DFT results

formula	space group	method	remark	result
Mn2ZrWO8	Cmmm	SevenNet-0 (machine-learned potential)	not the ground state	frequency of the lowest Γ-point optical mode (negative values denote imaginary frequencies) 68.21 1/cm
Y8P3S4	C2/m	r2SCAN meta-GGA	-	density of states N(E) averaged over approximately EF ± 0.4 eV 0.351 states/eV per atom